Simulation summary

| Formula | Symmetry | Method | Calculated VBM–CBM gap [eV] |
|---|---|---|---|
| La₃AlSe₆ | No. 36 | HSE | 2.62 |
| ZnSe₂ | No. 113 | HSE | 2.31 |
| BeSiSb₂ | No. 122 | HSE | 0.92 |
| 2H-CuAlO₂ | No. 194 | DD-r2SCANH with spin-orbit coupling | 3.99 |
| Ag16Ta15TcO48 | P1 | r²SCAN | 0.36 |
| TiSn₇O₁₆ | No. 47 | r2SCAN+rVV10 | 2.35 |
| NaNi₂Al | No. 194 | r²SCAN | 0.00 |
| Ba₂Al₇Si | No. 99 | r²SCAN | 0.00 |